Calculated properties

B2 TiRh (space group Pm-3m) by r2SCAN (remark: not checked against measurements; the lattice has imaginary phonons at 295 K in one or more functionals) -> ballistic conductance per area (across the (001) plane) 1.38 ×10¹⁵ S/m², ballistic conductance per area (across the (110) plane) 1.40 ×10¹⁵ S/m², ballistic conductance per area (across the (111) plane) 1.42 ×10¹⁵ S/m², ballistic conductance per area (mean over all planes) 1.40 ×10¹⁵ S/m²
RhZr2 (space group I4/mcm), r2SCAN lattice parameters and atomic positions by LAK (remark: the lattice has imaginary phonons at 295 K in one or more functionals) -> ballistic conductance per area (across the (001) plane) 0.589 ×10¹⁵ S/m², ballistic conductance per area (across the (100) plane) 0.718 ×10¹⁵ S/m², ballistic conductance per area (across the (110) plane) 0.700 ×10¹⁵ S/m², ballistic conductance per area (across the (101) plane) 0.664 ×10¹⁵ S/m², ballistic conductance per area (across the (111) plane) 0.687 ×10¹⁵ S/m²
Sn2ZnY (space group P4/nmm), r2SCAN lattice parameters and atomic positions by LAK -> ballistic conductance per area (across the (001) plane) 0.355 ×10¹⁵ S/m², ballistic conductance per area (across the (100) plane) 0.557 ×10¹⁵ S/m², ballistic conductance per area (across the (110) plane) 0.507 ×10¹⁵ S/m², ballistic conductance per area (across the (101) plane) 0.534 ×10¹⁵ S/m², ballistic conductance per area (across the (111) plane) 0.499 ×10¹⁵ S/m²
Heusler InCu2Lu by RPBE (remark: not checked against measurements) -> ballistic conductance per area (across the (001) plane) 0.531 ×10¹⁵ S/m², ballistic conductance per area (across the (110) plane) 0.534 ×10¹⁵ S/m², ballistic conductance per area (across the (111) plane) 0.569 ×10¹⁵ S/m², ballistic conductance per area (mean over all planes) 0.544 ×10¹⁵ S/m²
Al3Zr2 (space group Fdd2), r²SCAN geometry, c < a < b setting by PBEsol -> ballistic conductance per area (across the (001) plane) 0.479 ×10¹⁵ S/m², ballistic conductance per area (across the (100) plane) 0.355 ×10¹⁵ S/m², ballistic conductance per area (across the (010) plane) 0.295 ×10¹⁵ S/m², ballistic conductance per area (across the (110) plane) 0.332 ×10¹⁵ S/m², ballistic conductance per area (across the (101) plane) 0.441 ×10¹⁵ S/m², ballistic conductance per area (across the (011) plane) 0.456 ×10¹⁵ S/m²
Bi3Ba2 (space group Immm), structure optimized with r2SCAN, axes chosen so that c > b > a by LAK (remark: without dispersion, so weakly bound layers or chains may lie too far apart) -> ballistic conductance per area (across the (111) plane) 0.290 ×10¹⁵ S/m²
MoPt (space group Pmma) by r2SCAN (VASP) (remark: not checked against measurements) -> ballistic conductance per area (across the (111) plane) 0.838 ×10¹⁵ S/m², ballistic conductance per area (mean over all planes) 0.750 ×10¹⁵ S/m²
Al2Ru3B2 (space group Cmmm), r²SCAN geometry, c < a < b setting by r2SCAN with spin–orbit coupling -> ballistic conductance per area (across the (001) plane) 0.573 ×10¹⁵ S/m², ballistic conductance per area (across the (100) plane) 0.556 ×10¹⁵ S/m², ballistic conductance per area (across the (010) plane) 0.355 ×10¹⁵ S/m², ballistic conductance per area (across the (110) plane) 0.549 ×10¹⁵ S/m², ballistic conductance per area (across the (101) plane) 0.549 ×10¹⁵ S/m², ballistic conductance per area (across the (011) plane) 0.571 ×10¹⁵ S/m²
Ag2LiGe (space group Fm-3m) by PBEsol (remark: not checked against measurements) -> ballistic conductance per area (across the (001) plane) 0.645 ×10¹⁵ S/m², ballistic conductance per area (across the (110) plane) 0.641 ×10¹⁵ S/m², ballistic conductance per area (across the (111) plane) 0.646 ×10¹⁵ S/m², ballistic conductance per area (mean over all planes) 0.643 ×10¹⁵ S/m²
tetragonal SnP by LAK (remark: not checked against measurements) -> ballistic conductance per area (across the (001) plane) 0.202 ×10¹⁵ S/m², ballistic conductance per area (across the (100) plane) 0.769 ×10¹⁵ S/m², ballistic conductance per area (across the (110) plane) 0.670 ×10¹⁵ S/m², ballistic conductance per area (across the (101) plane) 0.654 ×10¹⁵ S/m², ballistic conductance per area (across the (111) plane) 0.624 ×10¹⁵ S/m², ballistic conductance per area (mean over all planes) 0.587 ×10¹⁵ S/m²
GaMg2Li (space group Fm-3m), r2SCAN lattice parameters and atomic positions by r2SCAN with spin–orbit coupling -> ballistic conductance per area (across the (001) plane) 0.308 ×10¹⁵ S/m², ballistic conductance per area (across the (110) plane) 0.311 ×10¹⁵ S/m², ballistic conductance per area (across the (111) plane) 0.310 ×10¹⁵ S/m²
SnHgCa (space group P6_3mc), r2SCAN lattice parameters and atomic positions by LAK -> ballistic conductance per area (across the (0001) plane) 0.0454 ×10¹⁵ S/m², ballistic conductance per area (across the (10-10) plane) 0.0787 ×10¹⁵ S/m², ballistic conductance per area (across the (11-20) plane) 0.0798 ×10¹⁵ S/m², ballistic conductance per area (across the (10-11) plane) 0.0733 ×10¹⁵ S/m²
TlTe (space group I4/mcm), r2SCAN lattice parameters and atomic positions by r2SCAN with spin–orbit coupling (remark: without dispersion, so weakly bound layers or chains may lie too far apart) -> ballistic conductance per area (across the (001) plane) 0.201 ×10¹⁵ S/m², ballistic conductance per area (across the (100) plane) 0.0675 ×10¹⁵ S/m², ballistic conductance per area (across the (110) plane) 0.0651 ×10¹⁵ S/m², ballistic conductance per area (across the (101) plane) 0.185 ×10¹⁵ S/m², ballistic conductance per area (across the (111) plane) 0.174 ×10¹⁵ S/m²
Au2Sr (space group Imma), structure optimized with r2SCAN, axes chosen so that c > b > a by r2SCAN -> ballistic conductance per area (across the (111) plane) 0.405 ×10¹⁵ S/m²
La3Ga4Cl (space group I4/mcm), r2SCAN structure by PBEsol -> ballistic conductance per area (across the (001) plane) 0.257 ×10¹⁵ S/m², ballistic conductance per area (across the (100) plane) 0.212 ×10¹⁵ S/m², ballistic conductance per area (across the (110) plane) 0.203 ×10¹⁵ S/m², ballistic conductance per area (across the (101) plane) 0.248 ×10¹⁵ S/m², ballistic conductance per area (across the (111) plane) 0.234 ×10¹⁵ S/m²
ZnPd2 (space group Pnma), after r2SCAN structural relaxation, unit cell with b < a < c by PBEsol -> ballistic conductance per area (across the (111) plane) 0.434 ×10¹⁵ S/m²
AlScAu2 (space group Fm-3m) by TASK (remark: not checked against measurements; the lattice has imaginary phonons at 295 K in one or more functionals) -> ballistic conductance per area (across the (001) plane) 0.698 ×10¹⁵ S/m², ballistic conductance per area (across the (110) plane) 0.734 ×10¹⁵ S/m², ballistic conductance per area (across the (111) plane) 0.782 ×10¹⁵ S/m², ballistic conductance per area (mean over all planes) 0.740 ×10¹⁵ S/m²
ReAl6 (space group Cmcm), after r2SCAN structural relaxation, unit cell with b < a < c by PBEsol -> ballistic conductance per area (across the (001) plane) 0.317 ×10¹⁵ S/m², ballistic conductance per area (across the (100) plane) 0.187 ×10¹⁵ S/m², ballistic conductance per area (across the (010) plane) 0.287 ×10¹⁵ S/m², ballistic conductance per area (across the (110) plane) 0.241 ×10¹⁵ S/m², ballistic conductance per area (across the (101) plane) 0.243 ×10¹⁵ S/m², ballistic conductance per area (across the (011) plane) 0.283 ×10¹⁵ S/m²
CuAu-type BiLi, r2SCAN lattice parameters and atomic positions by r2SCAN -> ballistic conductance per area (across the (001) plane) 0.422 ×10¹⁵ S/m², ballistic conductance per area (across the (100) plane) 0.767 ×10¹⁵ S/m², ballistic conductance per area (across the (110) plane) 0.866 ×10¹⁵ S/m², ballistic conductance per area (across the (101) plane) 0.706 ×10¹⁵ S/m², ballistic conductance per area (across the (111) plane) 0.831 ×10¹⁵ S/m²
Mg4Rh7P6 (space group Im-3m), r2SCAN structure by PBEsol -> ballistic conductance per area (across the (001) plane) 0.248 ×10¹⁵ S/m², ballistic conductance per area (across the (110) plane) 0.262 ×10¹⁵ S/m², ballistic conductance per area (across the (111) plane) 0.270 ×10¹⁵ S/m²
Zr2PdSb3 (space group P-4m2), r2SCAN structure by HSE06 -> ballistic conductance per area (across the (001) plane) 0.146 ×10¹⁵ S/m², ballistic conductance per area (across the (100) plane) 0.471 ×10¹⁵ S/m², ballistic conductance per area (across the (110) plane) 0.412 ×10¹⁵ S/m², ballistic conductance per area (across the (101) plane) 0.435 ×10¹⁵ S/m², ballistic conductance per area (across the (111) plane) 0.396 ×10¹⁵ S/m²
Ni3B (space group Pnma), r2SCAN structure, axes c < a < b by r2SCAN -> ballistic conductance per area (across the (001) plane) 0.732 ×10¹⁵ S/m², ballistic conductance per area (across the (100) plane) 0.545 ×10¹⁵ S/m², ballistic conductance per area (across the (010) plane) 0.813 ×10¹⁵ S/m², ballistic conductance per area (across the (110) plane) 0.668 ×10¹⁵ S/m², ballistic conductance per area (across the (101) plane) 0.683 ×10¹⁵ S/m², ballistic conductance per area (across the (011) plane) 0.778 ×10¹⁵ S/m²
La3TiSb5 (space group P63/mcm), r2SCAN structure by r2SCAN (remark: without dispersion, so weakly bound layers or chains may lie too far apart) -> ballistic conductance per area (across the (0001) plane) 0.300 ×10¹⁵ S/m², ballistic conductance per area (across the (10-10) plane) 0.142 ×10¹⁵ S/m², ballistic conductance per area (across the (11-20) plane) 0.143 ×10¹⁵ S/m², ballistic conductance per area (across the (10-11) plane) 0.271 ×10¹⁵ S/m²
α-Al11La3, structure optimized with r2SCAN, axes chosen so that c > b > a by r2SCAN -> ballistic conductance per area (across the (001) plane) 0.294 ×10¹⁵ S/m², ballistic conductance per area (across the (100) plane) 0.283 ×10¹⁵ S/m², ballistic conductance per area (across the (010) plane) 0.295 ×10¹⁵ S/m², ballistic conductance per area (across the (110) plane) 0.287 ×10¹⁵ S/m², ballistic conductance per area (across the (101) plane) 0.284 ×10¹⁵ S/m², ballistic conductance per area (across the (011) plane) 0.301 ×10¹⁵ S/m²